DFT results

Calculations on an O atom (neighbours In at 2.07 Å (which has 6 O), In at 2.23 Å (6 O), In at 2.34 Å (6 O), In at 2.60 Å (6 O)) in amorphous indium gallium oxide with an atomic In:Ga ratio of 3:1 (defect-free, melt-quenched sample 2, broadened by 1 eV, energy scale aligned to the experimental peak of ZnO) with r2SCAN with half a core hole (remark: not checked against measurements; a learned potential made the glass) yield an O K-edge absorption intensity at the top of peak 1 of 2 (as a cross section) of 1.14 Mb and a X-ray absorption cross-section σ at the 2nd of 2 O K-edge peaks of 1.00 Mb. Calculations on the reaction WF2* + H* → WF* + HF* on Si-terminated tetragonal WSi2(112) with rev-vdW-DF2 (remark: the saddle is only one stage's, and another may be higher; DFT didn't follow the whole path) yield a W–F distance in the transition state, breaking bond of 2.21 Å, a F-H separation at the saddle point for the nascent bond of 1.24 Å, an abs(ν_imag) at the TS, rigid slab of 1180 cm^-1, a transition-state net Bader charge of the adsorbate of -0.07 e and a ΔE_ZPE‡ for the forward reaction of -0.08 eV. With DFT-r2SCAN, we obtain for Ga0.75Sc0.25N in the wurtzite structure with 2.08% of its cations and 2.08% of its nitrogen atoms removed to form compensating vacancies (stress-free, Ga35Sc12N47 SQS supercell, one configuration) (remark: not checked against measurements) a c-axis longitudinal speed of sound under open-circuit conditions of 7.21 km s⁻¹. Calculations on the gas-phase reaction Al(C2H5)2F → Al(C2H5)F + C2H5 with RPBE//PBE0-D3(BJ) (remark: not checked against measurements) yield a ΔH_rxn at 298 K of 271.4 kJ mol⁻¹. With r2SCAN + one-dimensional multiphonon theory with HSE06 coupling, we obtain for a carbon–hydrogen defect pair (C_Si–H_i) in 4H-carborundum (Si(k) site, total magnetization 1 μ_B (q = 0) and 0 μ_B (q = -1)) (remark: such values missed their lab check badly, and real capture can be far faster) a direct multiphonon electron capture cross-section at 300 K, charge state 0 of 4.2e-14 cm². With RPBE//rev-vdW-DF2, we obtain for H atom transfer from adsorbed SiHOCH3 to the Si-terminated NbSi2(10-12) surface, leaving SiOCH3* (remark: not checked against measurements; the surface itself rearranges) a reaction energy at infinite separation of the adsorbed species of -0.48 eV. Calculations on F on O's site next to interstitial H in monoclinic ZrO2 (P21/c) (charge +1, spin 1/2, on the O site with 3 Zr at a mean 2.09 Å, about C1 symmetry) with PBEsol on HSE06 geometries (remark: this charge is never the stable one) yield an integrated spin density summed over all F sites of 0.01 electrons, an integrated spin density summed over all H sites of 0.01 electrons, an integrated spin density summed over all O sites of 0.32 electrons and an integrated spin density summed over all Zr sites of 0.66 electrons. Calculations on the gas-phase ligand exchange Cu(iPr-amd) + AlH3 → CuH + AlH2(iPr-amd) (iPr-amd: N,N'-diisopropylacetamidinate) with ωB97X-D3(BJ) yield an entropy change of the reaction at 298 K and 1 bar of -11.4 J/(mol K) and a ΣZPE(products) − ΣZPE(reactants) of 3.9 kJ mol⁻¹. With transition-state theory on optB88-vdW//r2SCAN+rVV10, we obtain for the reaction O-H* + HfCl4 → O-HfCl3* + HCl at a full inhibitor layer of (dimethylamino)trimethylsilane (bound by SiMe3(NMe2) + H* → SiC3H9* + C2H7N; 2.7 per nm²), less one molecule per cell, on amorphous MoO3 with 4.1 OH per nm² (a model of molybdenum's native oxide) (1.46 nm² cell, gas at 10 Pa) (remark: not checked against measurements; a surface atom is drawn up, over an unknown barrier; an unconfirmed saddle; one patch of a glass that a learned potential made; with estimated vibrations) an activation energy of the reaction from the adsorbed state, from the local Arrhenius slope at 250 °C of 0.60 eV, a log10(k/s⁻¹) from the adsorbed state at 250 °C of 7.3, a log10 of the reverse rate constant in s⁻¹ at 250 °C of 12.3 and a log10 of the reaction probability at 250 °C of 0.0. With rev-vdW-DF2, we obtain for the band of the C-C stretch of CH bonded to two C and Ru (mixed with the bend of CH bonded to two C and Ru; the highest in wavenumber of 4 such; 2 modes per cell) at the reacting site after the step aniline → NHPh* + H* (aniline dissociates at a bond to H) on clean Ru(0001) surface (cell covering 1.0 square nanometres) (remark: not checked against measurements; the product may have lower forms) an integrated IR absorption intensity per cell, polarised along the surface normal of 1.5 km/mol. With HISS, we obtain for ruthenium incorporated on the aluminum sublattice (RuAl) in aluminium nitride (N↑ − N↓ equivalent to 0 μB at q = +1 and 1 μB at q = 0) (remark: such values missed their lab check) a 0 K emission peak width (FWHM) for capture of a CBM electron by the +1 charge state of 0.59 eV and a 0 K emission peak width (FWHM) for capture of a VBM hole by the 0 charge state of 0.57 eV. With optB88-vdW//rev-vdW-DF2, we obtain for Mo(N(CH3)2)4 adsorbed on Si-terminated tetragonal MoSi2(112) precovered with 15.7 Si per nm² (1.65 nm² of surface per periodic cell) (remark: the same calculation in rev-vdW-DF2 missed its lab check on clean surfaces; the surface itself rearranges; the layer rearranges into a lower form than its reference; an adsorbed state may be short-lived; the search may have missed a lower arrangement of the layer; the layer is metastable) an adsorption energy E_ads (negative = bound) of -3.36 eV. With DFT-r2SCAN, we obtain for tetragonal (P42/nmc) HfO2:Mg with Mg at a cation-site fraction of 3.12% and compensating V_O at an O-site fraction of 1.56% (lattice-matched to the polar phase's (111) plane under +1% biaxial strain, own minimum-energy orientation, cation disorder from a single Hf31MgO63 SQS) (remark: not checked against measurements; the tetragonal cell is distorted, and is tetragonal only on average) an average high-frequency dielectric constant ε_∞ of 4.62. Calculations on the reaction AsH3(g) → AsH2* + H* (dissociative adsorption) at the two atoms of one dimer (bare Si and bare Si) on clean silicon (001) 2×1 surface with one germanium atom in the nearest like top-layer site not bonded to the site (cell cross-section 2.36 nm² parallel to the surface) with RPBE//r2SCAN+rVV10 (remark: not checked against measurements) yield an E_ads of the unreacted molecule (negative = bound) of -0.39 eV and an E(product) − E(separated reactants) of -1.84 eV. With DD-PBE0, we obtain for interstitial O in amorphous In-Zn oxide (In:Zn = 1:3) (Fermi level at the conduction band minimum, against ½O2) (remark: a learned potential made the glass; not checked against measurements, and a related check on crystals missed) a standard deviation of the site-dependent formation energy for the charge state q = 0 of 0.13 eV and a standard deviation of the site-dependent formation energy for the charge state q = -2 of 0.26 eV. Calculations on the reaction N2H4* → NH2NH* + H* on Mo(110) precovered with 7.1 NH per nm² (1.12 nm² cell) with optB88-vdW//rev-vdW-DF2 (remark: not checked against measurements; the layer rearranges into a lower form than its reference; the layer has a lower arrangement that the search missed; the search may have missed a lower arrangement of the layer) yield a reaction energy at infinite separation of the adsorbed species of -1.17 eV. With rev-vdW-DF2, we obtain for In-substituted Nb(110) (one host atom replaced in the top layer) a height of In relative to the top atomic plane of the clean surface of 0.35 Å, an In offset from the lattice site of 0.35 Å, an In–Nb nearest-neighbour distance of 3.01 Å, a Bader charge on In of -0.48 e and a largest atomic displacement in the host lattice of 0.15 Å. With DFT-r2SCAN, we obtain for the N_O defect in a-Ga-Zn-O (Ga/Zn = 2/1) (charge -1, as a nitride ion, with N bonded to Ga at 1.86 Å, Ga at 1.88 Å, Zn at 2.02 Å, Ga at 2.15 Å) (remark: a learned potential made the glass) a maximum harmonic wavenumber ν̃_max of the defect atoms, host held fixed of 784 cm^-1 and an AIM charge q(N) of that atom of -1.62 e. With transition-state theory on HSE06-D3(BJ)//r2SCAN+rVV10, we obtain for the ligand transfer F* + NbCl5 → Cl* + NbFCl4, which hands Cl to the added Al atom (originally bonded to 5 F) on α-AlF3(01-12) decorated with a single added AlF3 unit (simulation cell with a 1.92 nm² cross-section parallel to the surface) (remark: r2SCAN+rVV10 missed its lab check on barriers; a higher saddle may lie on the way; a lower path may exist; the barrier may be largely the molecule's release from another site; the products lie above the transition state) a log10 of the rate constant (s⁻¹) from the adsorbed state at 150 °C of -5.7, a log10 of the rate constant (s⁻¹) from the adsorbed state at 250 °C of -2.1 and a log10 of the rate constant (s⁻¹) from the adsorbed state at 350 °C of 0.3. Calculations on the sublimation Ga2(C6H12NO)2(Me)4(s) → Ga2(C6H12NO)2(Me)4(g) (C6H12NO has SMILES CC([O-])=NC(C)(C)C) (molecular crystal, space group P-1, hypothetical packing copied from the Al analogue) with r2SCAN+rVV10//rev-vdW-DF2 (remark: the same calculation in rev-vdW-DF2 missed its lab check on differences between like compounds; a free molecule has an imaginary mode) yield an electronic sublimation energy (no vibrational corrections) of 127.2 kJ mol⁻¹ and a molar sublimation enthalpy Δ_subH_m(298 K) of 120.1 kJ mol⁻¹. Calculations on one CO molecule in a-SiO2 with OH:Si = 1:6 (Si36O75H6 cell) (passing through the bottleneck of one cell (ring of 12 Si and 12 O), centred 0.5 Å from the nearest atom of the undeformed glass, tightest contact C to H at 2.50 Å) with rev-vdW-DF2 on r2SCAN+rVV10 geometries (remark: not checked against measurements; the glass is a bond-switching model; the top is approximate, as no saddle converged) yield a gas permeation barrier, taken as the maximum insertion energy along the easiest path through the glass with respect to the free gas of 0.63 eV and a diffusion barrier (highest point on the lowest-barrier path through the glass, relative to the lowest-energy site) of 0.89 eV. Calculations on a boron–nitrogen divacancy (VB–VN) in c-boron nitride (charge +1, spin 1/2, about Cs symmetry, nucleus: B with 4 N at 1.52 to 1.59 Å, 1.52 Å from the atom with the most spin) with DFT-HSE06 (remark: in a test radical the isotropic part was over 25% off the all-electron value) yield an isotropic hyperfine parameter a for ¹¹B of -18.4 MHz and a dipolar hyperfine coupling T of ¹¹B (A∥ = a_iso + 2T) of 2.58 MHz. Calculations on an O atom (bonded to 1 In and 3 Zn at 1.94 to 2.10 Å) in a-InGaZnO (In:Ga:Zn = 5:1:6) (defect-free, melt-quenched sample 1) with r2SCAN with semicore states (remark: such values missed their lab check; a learned potential made the glass) yield a ¹⁷O quadrupole coupling C_Q (eQV_zz/h) of 1.55 MHz. Calculations on the reaction SiCl2F* → SiClF* + Cl* on Si-terminated CoSi2(111) with rev-vdW-DF2 (remark: this method missed its lab check) yield an activation energy (E_a) relative to the adsorbed reactant state of 0.35 eV.